DFT results

According to r2SCAN-D4/SMD//B3LYP-D4 with no outer waters, the aqueous equilibrium [Sn(H2O)5]²⁺ + C2H4O7P2⁴⁻ ⇌ [Sn(C2H4O7P2)(H2O)2]²⁻ + 3 H2O (ligand, in any protonation state: 1-hydroxyethane-1,1-diphosphonate) (remark: the same calculation in ωB97M-V/SMD missed its lab check; the method's mean absolute error on like measurements is 8.8 log units) has a binding constant expressed as log10 K at 25 °C of 41.8. At the ωB97M-V/C-PCM//B3LYP-D4 with no outer waters level, the reaction [Fe(H2O)6]²⁺ + C3H3N2⁻ ⇌ [Fe(C3H4N2)(OH)(H2O)4]⁺ + H2O in aqueous solution (ligand, in any protonation state: imidazole) (remark: the same calculation in ωB97M-V/SMD missed its lab check) shows a binding constant expressed as log10 K at 25 °C of 15.4. According to LC-ωPBE-D3(BJ)/SMD//B3LYP-D4 with no outer waters, the aqueous equilibrium [Fe(H2O)6]³⁺ + CH4N2S ⇌ [Fe(CH4N2S)(H2O)5]³⁺ + H2O (ligand, in any protonation state: thiourea) (remark: the same calculation in ωB97M-V/SMD missed its lab check; the method's mean absolute error on like measurements is 8.8 log units) has a binding constant expressed as log10 K at 25 °C of 4.7. At the PBE0-D3(BJ)/SMD//B3LYP-D4 with no outer waters level, [Co(H2O)6]^2+ + C5H5N <=> [Co(C5H5N)(H2O)5]^2+ + H2O (aqueous) (ligand, in any protonation state: pyridine) (remark: the same calculation in ωB97M-V/SMD missed its lab check; the method's mean absolute error on like measurements is 8.8 log units) shows a binding constant expressed as log10 K at 25 °C of 2.4. According to ωB97M-V/SMD//B3LYP-D4 with no outer waters, [Ru(C6H4O2)(H2O)4]⁺(aq) + C6H4O2²⁻(aq) ⇌ [Ru(C6H4O2)2(H2O)2]⁻(aq) + 2 H2O (ligand, in any protonation state: catecholate) (remark: this method missed its lab check; the method's mean absolute error on like measurements is 8.1 log units) has a binding constant expressed as log10 K at 25 °C of 33.4 and a standard reaction Gibbs energy at 25 °C of -190.6 kJ mol⁻¹. According to PBE0-D3(BJ)/SMD//B3LYP-D4 with 12 explicit outer waters, aqueous-phase ligand substitution ([Cu(H2O)4]⁺ + C7H6N2 → [Cu(C7H6N2)(H2O)2]⁺ + 2 H2O) (ligand, in any protonation state: benzimidazole) (remark: the same calculation in ωB97M-V/SMD missed its lab check; the method's mean absolute error on like measurements is 2.2 log units) has a binding constant expressed as log10 K at 25 °C of 5.9. At the DLPNO-CCSD(T)/CBS//B3LYP-D4 plus ωB97M-V/SMD solvation with no outer waters level, aqueous complex formation ([Hg(H2O)6]^2+ + C2H4NO2^- = [Hg(C2H5NO2)(OH)]^+ + 5 H2O) (ligand, in any protonation state: glycinate) (remark: the same calculation in ωB97M-V/SMD missed its lab check; the method's mean absolute error on like measurements is 9.5 log units) shows a binding constant expressed as log10 K at 25 °C of 26.3. According to ωB97M-V/SMD//B3LYP-D4 with no outer waters, the aqueous equilibrium [Cd(H2O)7]²⁺ + C6H4O2²⁻ ⇌ [Cd(C6H4O2)(H2O)3] + 4 H2O (ligand, in any protonation state: catecholate) (remark: this method missed its lab check; the method's mean absolute error on like measurements is 8.1 log units) has a binding constant expressed as log10 K at 25 °C of 22.0 and a standard reaction Gibbs energy at 25 °C of -125.8 kJ mol⁻¹. According to ωB97M-V/SMD//B3LYP-D4 with no outer waters, aqueous-phase ligand substitution ([Cu(H2O)4]⁺ + C4H13N3 → [Cu(C4H13N3)(H2O)]⁺ + 3 H2O) (ligand, in any protonation state: diethylenetriamine) (remark: this method missed its lab check; the method's mean absolute error on like measurements is 8.1 log units) has a binding constant expressed as log10 K at 25 °C of 16.6 and a standard reaction Gibbs energy at 25 °C of -94.5 kJ mol⁻¹. At the DLPNO-CCSD(T)/CBS//B3LYP-D4 plus ωB97M-V/SMD solvation with no outer waters level, the reaction [Hg(NH3)3(H2O)2]²⁺ + NH3 ⇌ [Hg(NH3)4]²⁺ + 2 H2O in aqueous solution (remark: the same calculation in ωB97M-V/SMD missed its lab check; the method's mean absolute error on like measurements is 9.5 log units) shows a binding constant expressed as log10 K at 25 °C of 5.2. According to ωB97M-V/SMD//B3LYP-D4 with 12 explicit outer waters, the aqueous equilibrium [Cu(H2O)6]²⁺ + C2H3N4⁻ ⇌ [Cu(C2H4N4)(OH)(H2O)3]⁺ + 2 H2O (ligand, in any protonation state: 3-amino-1,2,4-triazole) (remark: this method missed its lab check; the method's mean absolute error on like measurements is 1.8 log units) has a binding constant expressed as log10 K at 25 °C of 9.0 and a standard reaction Gibbs energy at 25 °C of -51.3 kJ mol⁻¹. According to PBE0-D3(BJ)/SMD//B3LYP-D4 with no outer waters, the reaction [Ni(H2O)6]²⁺ + H2P2O7²⁻ ⇌ [Ni(H2P2O7)(H2O)5] + H2O in aqueous solution (ligand, in any protonation state: pyrophosphate) (remark: the same calculation in ωB97M-V/SMD missed its lab check; the method's mean absolute error on like measurements is 8.8 log units) has a binding constant expressed as log10 K at 25 °C of 12.3. According to ωB97M-V/SMD//B3LYP-D4 with 12 explicit outer waters, the anation of [Al(H2O)6]³⁺ by C2H4NO2⁻ in aqueous medium to yield [Al(C2H5NO2)(OH)(H2O)4]²⁺ and H2O (ligand, in any protonation state: glycinate) (remark: this method missed its lab check; the method's mean absolute error on like measurements is 1.8 log units) has a binding constant expressed as log10 K at 25 °C of 6.1 and a standard reaction Gibbs energy at 25 °C of -34.8 kJ mol⁻¹. According to ωB97M-V/C-PCM//B3LYP-D4 with no outer waters, the solution-phase step [Pb(NH3)5]²⁺ + NH3 → [Pb(NH3)6]²⁺ (solvent: water) (remark: the same calculation in ωB97M-V/SMD missed its lab check) has a binding constant expressed as log10 K at 25 °C of -2.4. At the DLPNO-CCSD(T)/CBS//B3LYP-D4 plus ωB97M-V/SMD solvation with no outer waters level, the aqueous 1:1 reaction of [Al(H2O)6]³⁺ with the C4H4O4²⁻ anion yielding [Al(C4H4O4)(H2O)5]⁺ plus H2O (ligand, in any protonation state: succinate) (remark: the same calculation in ωB97M-V/SMD missed its lab check; the method's mean absolute error on like measurements is 9.5 log units) shows a binding constant expressed as log10 K at 25 °C of 20.9. According to r2SCAN-D4/SMD//B3LYP-D4 with no outer waters, the aqueous equilibrium [Sc(H2O)7]³⁺ + F⁻ ⇌ [ScF(H2O)5]²⁺ + 2 H2O (remark: the same calculation in ωB97M-V/SMD missed its lab check; the method's mean absolute error on like measurements is 8.8 log units) has a binding constant expressed as log10 K at 25 °C of 26.4.